Compound & Symmetry & System & Functional & Remark & Substitutional energy [eV] \\
\hline
Ca3RhZn3 & P-1 & Al incorporated on the Zn sublattice (Al(Zn)) (3-fold site), 1 out of 12 & r2SCAN+SOC & doubtful: it includes the strain energy of another functional's geometry & -0.6 \\